First-principles data

When the reaction Hf-O + HBr → Hf-Br + H-O of one molecule with one Hf-O bond in HfSiO$_4$ with an amorphous structure (at one 1.99 Å bond picked for a low transition state, with the attacked Hf bonded to 5 O, and the leaving O to 1 Si and 1 Hf at an angle of 109° to the bond, with the molecule beside it, before it reacts) is calculated with r2SCAN+rVV10 (remark: a learned potential made the glass), the separation between the Hf under attack and the departing O is 1.99 Å, the r(Hf_attacked–Br_molecule) is 3.65 Å, the r(Br_mol···H_transferred) is 1.45 Å and the internuclear distance r from the migrating H to the leaving-group O is 3.91 Å.
We ran r2SCAN+rVV10 on the reaction Hf-O + HBr → Hf-Br + H-O of one molecule with one Hf-O bond in Hf$_2$Si$_2$O$_5$N$_2$ with an amorphous structure (at one 2.01 Å bond picked for a low transition state, with the attacked Hf bonded to 5 O and 1 N, and the leaving O to 1 Si and 2 Hf at angles of 94° and 162° to the bond, in the product) (remark: a learned potential made the glass; other bonds change too; the molecule falls apart with no barrier) and found that its separation between the Hf under attack and the departing O is 2.51 Å, its r(Hf_attacked–Br_molecule) is 2.77 Å, its r(Br_mol···H_transferred) is 3.03 Å and its internuclear distance r from the migrating H to the leaving-group O is 0.98 Å.